With evGW0@PBEsol, we obtain for AlSiTe₃ (C2/m) a theoretical Eg^dir of 1.842 eV.
Calculations on Ta₃Si₄Ge₂ (C2) with PET-OMAD-S (machine-learned potential) (remark: without LO-TO splitting) yield a highest-frequency Γ mode without LO–TO splitting of 385 cm^-1.
With PBEsol, we obtain for Zn₅Pb₂S₅Se₂ (R3m) a directional harmonic mean hole mass ⟨1/mh*⟩⁻¹ of 0.401 m_e.
With MS-PBEl, we obtain for ζ′-SnAu₅ (+1.5% shear strain between [0001] and [1-100]) (remark: doubtful) a strain energy of 0.462 meV per atom.
Calculations on C₂H₅O₃Re (P2₁/c) with B1WC yield a theoretical VBM–CBM gap of 5.09 eV.
With SevenNet-l3i5 (machine-learned potential), we obtain for SnInTa₆ (Pm3̄) a lowest q = 0 optical phonon frequency ν_opt (minus sign if imaginary) of 51.68 cm^-1.
Calculations on Ni₄Pt₃Co (Imm2) (-1% biaxial strain in the (100) plane) with PBEsol yield a longest Pt–X distance (X = first-shell neighbor) of 2.664 Å and an out-of-plane strain ε⊥ for the (100) orientation of 1.288 %.
Calculations on AlIn₂YN₄ (P4/mmm) with r2SCAN yield a volume of 12.4 Å³ per atom.